According to GGA-PBE, iron incorporated on the manganese sublattice in orthorhombic MnSiO4 in #65 (1 out of 6) has a substitution energy of 1.65 eV. According to GGA-PBEsol, indium incorporated on the cadmium sublattice in zincblende CdSe (1 out of 16) has a substitution energy of 0.64 eV. According to GGA-PBEsol, silicon incorporated on the boron sublattice in calcite-type AlBO3 (1 out of 8) has a substitution energy of 3.42 eV. According to PET-OMat-S (machine-learned potential), aluminum incorporated on the germanium sublattice (4-fold site) in cubic spinel Ge3N4 (1 out of 12) has a substitution energy of -1.45 eV. According to LDA, tungsten incorporated on the niobium sublattice in tetragonal NbP in #109 (1 out of 18) has a substitution energy of 1.00 eV. According to r²SCAN, hafnium incorporated on the titanium sublattice in monoclinic TiSnS4 in #10 (1 out of 4) (remark: doubtful: it includes the strain energy of another functional's geometry) has a substitution energy of -1.03 eV. At the r²SCAN level, nitrogen incorporated on the oxygen sublattice (next to 2 Nb) in tetragonal Ba2ZrNbO6 in #123 (1 out of 24) (remark: doubtful) shows a substitution energy of 2.53 eV. At the PET-OMat-S (machine-learned potential) level, lead incorporated on the aluminum sublattice in cubic ordered AlAs0.75P0.25 in #215 (1 out of 16) shows a substitution energy of 1.88 eV. At the r²SCAN+rVV10 level, gallium incorporated on the cadmium sublattice in orthorhombic NaCdSb in #62 (1 out of 8) shows a substitution energy of 0.65 eV. According to optB86b-vdW, antimony incorporated on the tellurium sublattice (6-fold site) in a sheet of Bi2Te3 (1 out of 21) (remark: doubtful: it includes the strain energy of another functional's geometry) has a substitution energy of 1.33 eV. At the GGA-PBE level, tin incorporated on the antimony sublattice (site 2 of 2) in a sheet of Bi2Sb2SeSTe4 (1 out of 4) (remark: doubtful) shows a substitution energy of 0.00 eV. According to GGA-PBEsol, mercury incorporated on the sodium sublattice in ilmenite NaBiO3 in #148 (1 out of 6) (remark: doubtful: it includes the strain energy of another functional's geometry) has a substitution energy of 2.52 eV. According to GGA-PBE, Ag substituting for Cu in BaLaCuBO5 in P4bm (1 in 4) (remark: doubtful: it includes the strain energy of another functional's geometry) has a substitution energy of 1.19 eV. At the MACE-MPA-0 (machine-learned potential) level, carbon incorporated on the nitrogen sublattice (site 4 of 8) in monoclinic GeSi2N4 in #6 (1 out of 16) shows a substitution energy of 2.59 eV. At the PET-OMat-S (machine-learned potential) level, aluminum incorporated on the magnesium sublattice (next to 1 S and 3 Se) in orthorhombic Mg3SSe2 in #44 (1 out of 15) shows a substitution energy of 1.58 eV. According to GGA-PBE, antimony incorporated on the tin sublattice in trigonal SnGe4C in #156 (1 out of 4) (remark: doubtful: it includes the strain energy of another functional's geometry) has a substitution energy of 0.02 eV. At the GGA-PBEsol level, tellurium incorporated on the bromine sublattice in B2 CsBr (1 out of 16) shows a substitution energy of 3.36 eV. At the r²SCAN+D3(BJ) level, In substituting for Ge in Ge3Si3N8 in P-6 (1 in 6) (remark: doubtful: it includes the strain energy of another functional's geometry) shows a substitution energy of 3.08 eV. At the optB88-vdW level, indium incorporated on the lead sublattice (site 1 of 4) in monoclinic Pb6S5Se in #10 (1 out of 12) (remark: doubtful: it includes the strain energy of another functional's geometry) shows a substitution energy of 0.75 eV. According to PET-OMat-S+D3(BJ) (machine-learned potential), S substituting for Te in Ga2TeSe in P-6m2 (1 in 8) has a substitution energy of -0.85 eV. At the GGA-PBE level, lithium incorporated on the sodium sublattice (site 1 of 2) in monoclinic ordered K0.2Na0.8Cl in #12 (1 out of 12) (remark: doubtful: it relaxed to a cell whose proportions differ from the given one's by over 8%) shows a substitution energy of 0.18 eV. At the GGA-PBE level, antimony incorporated on the germanium sublattice (site 6 of 6) in monoclinic ordered Ge0.6Si0.4 in #8 (1 out of 18) (remark: doubtful: it includes the strain energy of another functional's geometry) shows a substitution energy of 0.96 eV. At the TPSS level, bismuth incorporated on the germanium sublattice in trigonal GeSi5 in #164 (1 out of 6) (remark: doubtful: it includes the strain energy of another functional's geometry) shows a substitution energy of 1.85 eV. According to r²SCAN, aluminum incorporated on the silicon sublattice (site 1 of 2) in monoclinic ordered Si0.75Ge0.25O2 in #5 (1 out of 12) has a substitution energy of 2.83 eV. At the SevenNet-0 (machine-learned potential) level, phosphorus incorporated on the tellurium sublattice in rhombohedral Bi2TeI in #166 (1 out of 8) (remark: doubtful: it includes the strain energy of another functional's geometry) shows a substitution energy of 1.22 eV. At the PET-OMat-S (machine-learned potential) level, nickel incorporated on the ruthenium sublattice (site 2 of 2) in tetragonal NbRu3 in #123 ((001)-oriented, in-plane biaxial strain of -1.6%, 1 of 24 sites doped) shows a substitution energy of -0.37 eV. According to r²SCAN, N substituting for S in WMoO2S2 in P-6m2 (1 in 8) (remark: doubtful: it includes the strain energy of another functional's geometry) has a substitution energy of 1.19 eV. At the GGA-PBE level, zirconium incorporated on the niobium sublattice in orthorhombic TiNbSi2 in #71 (1 out of 8) shows a substitution energy of -0.10 eV. According to GGA-PBEsol, phosphorus incorporated on the carbon sublattice in 3C-SiC in #216 (1 out of 16) has a substitution energy of 1.92 eV. According to GGA-PBEsol, boron incorporated on the silicon sublattice (next to 1 Ge and 3 Si) in orthorhombic ordered Ge0.25Si0.75 in #63 (1 out of 24) has a substitution energy of 0.82 eV. At the optB88-vdW level, antimony incorporated on the selenium sublattice in trigonal MoReS3Se in #156 (1 out of 4) (remark: doubtful: it includes the strain energy of another functional's geometry) shows a substitution energy of 0.00 eV. According to r²SCAN+D3(BJ)-ATM, antimony incorporated on the tellurium sublattice in trigonal MgZn3S3Te in #156 (1 out of 4) (remark: doubtful: it includes the strain energy of another functional's geometry) has a substitution energy of 1.29 eV.